Q: What does revPBE give for Au2Ni3Sn2 (C2/m) (under uniaxial strain of +1.5% in the [001] direction, other dimensions fixed)?
A: The mean density of states in a window of roughly ±0.2 eV centred on E_F is 0.683 states/eV per atom.

Q: What does r2SCAN meta-GGA give for TiW (Pm-3m)?
A: The mean density of states in a window of roughly ±0.2 eV centred on E_F is 1.606 states/eV per atom, the Fermi velocity averaged over the Fermi surface is 4.608 10⁵ m/s and the relative energy E_rel (reference: R3 structure) is 61.66 meV per atom.

Q: What does r2SCAN meta-GGA give for Ni4CuAl5 (P4/m) (remark: doubtful: the average over energy may be far from the value at the Fermi level itself, and can even change the other way)?
A: The mean density of states in a window of roughly ±0.2 eV centred on E_F is 0.337 states/eV per atom.

Q: What does DFT (PBE) give for WMoN2 (P-6m2)?
A: The mean density of states in a window of roughly ±0.2 eV centred on E_F is 0.546 states/eV per atom and the Fermi velocity averaged over the Fermi surface is 6.151 10⁵ m/s.

Q: What does r2SCAN meta-GGA give for FeB-type YPt (Pnma) (under uniaxial strain of +2.4% in the [001] direction, other dimensions fixed)?
A: The mean density of states in a window of roughly ±0.2 eV centred on E_F is 0.598 states/eV per atom, the strain energy is 6.144 meV per atom and the σ_uniaxial (tensile > 0) is 3.627 GPa.

Task: estimate the revPBE result for AuAgGa6 (R-3m).
Answer: mean density of states in a window of roughly ±0.2 eV centred on E_F 0.353 states/eV per atom

Q: What does DFT (PBEsol) give for SbNbS4 (P-6m2)?
A: The mean density of states in a window of roughly ±0.2 eV centred on E_F is 0.710 states/eV per atom.

Task: estimate the LAK result for Au3CuSn4 (P2/m) (-2.4% biaxial strain in the (010) plane, other dimensions held).
Answer: mean density of states in a window of roughly ±0.2 eV centred on E_F 0.292 states/eV per atom

Task: estimate the PBE+D3(BJ) result for In4GaBi5 (R3m) (remark: doubtful).
Answer: mean density of states in a window of roughly ±0.2 eV centred on E_F 0.109 states/eV per atom

Q: What does DFT (PBE) give for a 2D form of titanium(IV) telluride (TiTe2)?
A: The mean density of states in a window of roughly ±0.2 eV centred on E_F is 0.478 states/eV per atom.

Q: What does LDA+U give for RuBi2FeO6 (C2/m)?
A: The mean density of states in a window of roughly ±0.2 eV centred on E_F is 0.503 states/eV per atom and the spin polarisation of the electronic states near the Fermi level is -15.26 %.

Q: What does DFT-LDA give for Zr3MoN4 (Cmmm) (at 12 GPa)?
A: The mean density of states in a window of roughly ±0.2 eV centred on E_F is 0.307 states/eV per atom.

Q: What does WC give for Ni2AgSn (F-43m)?
A: The mean density of states in a window of roughly ±0.2 eV centred on E_F is 0.608 states/eV per atom and the Fermi velocity averaged over the Fermi surface is 5.775 10⁵ m/s.

Task: estimate the DFT (PBE) result for TaWN2 (Imm2) (+1.5% biaxial strain in the (001) plane, other dimensions held).
Answer: mean density of states in a window of roughly ±0.2 eV centred on E_F 0.371 states/eV per atom, Fermi velocity averaged over the Fermi surface 5.173 10⁵ m/s, strain energy 12.53 meV per atom and average of the two in-plane principal stresses (tension taken as positive) 12.34 GPa

Task: estimate the DFT (PBE) result for PdCuSn8 (C222) (at the lattice parameters of PdAuSn8).
Answer: mean density of states in a window of roughly ±0.2 eV centred on E_F 0.424 states/eV per atom

Task: estimate the TPSS result for SnSiGe2 (R-3m) ((0001)-plane biaxial strain: +1.5%).
Answer: mean density of states in a window of roughly ±0.2 eV centred on E_F 0.162 states/eV per atom